* pristine Co(0001), O atom (in ClMoO2; bonded to Mo, and to 2 Co of the surface) of the adsorbed product of the step MoO2Cl2 → MoO2Cl* + Cl*, coverage 1.19 × 10¹⁴ cm⁻²: r2SCAN+rVV10 (remark: the product may have lower forms) bond length O-Mo 1.84 Å, shortest bond length O-Co (to the surface) 2.05 Å, longest bond length O-Co (to the surface) 2.10 Å, height above the adsorbate-free surface's top heavy atom 1.7 Å